DFT results

| Compound | Symmetry | System | Functional | Result |
|---|---|---|---|---|
| RuTiO4 | Cmmm | - | r2SCAN | density of states within about 0.2 eV of the Fermi energy 0.391 states/eV per atom; degree of spin polarisation around EF -91.69 %; maximum spin magnetic moment on a single atom 1.150 μ_B |
| TiNbRu2(110) slab | P4/mmm | film thickness 8.6 Å | RPBE | density of states within about 0.2 eV of the Fermi energy 0.702 states/eV per atom |